{"formula": "orthorhombic YSc2AlN4", "sg": "Pmmm, #47", "xc": "PBE+D2", "remark": "doubtful: the cell and its end members may not have kept one structure", "ΔE_mix vs. Pmmm YSc3N4 and Pmmm YAl3N4 [meV per atom]": 10.93}